* manganese atom replacing aluminum at the Σ3 [1-10](111) symmetric tilt grain boundary in RuAl of CsCl type, one impurity atom per 0.62 nm²: r²SCAN (remark: not checked against measurements) segregation energy from a substitutional site in bulk RuAl (negative if bound) (most stable site) 0.01 eV